Simulation summary

Task: estimate the r²SCAN + Boltzmann transport with a constant mean free path result for Heusler Au2ScAl (r2SCAN structure) (remark: this method missed its lab check).
Answer: ordinary R_H (295 K, B → 0) 1.26 ×10⁻¹⁰ m³/C

Task: estimate the r2SCAN result for a •N≡Al2Ga center near the Si3N4 interface with polar Al0.25Ga0.75N surfaces (0.8 Å into the Al0.25Ga0.75N from interface 2, the N face, (000-1), of Al0.25Ga0.75N against Si3N4, total charge 0, reaction: N• + H2 → N-H + H) (remark: one path at one site in one model; the released atom ends up bonded, not free; the start is hardly a minimum; the H2 is bound to the site; not checked against measurements).
Answer: forward barrier height 0.00 eV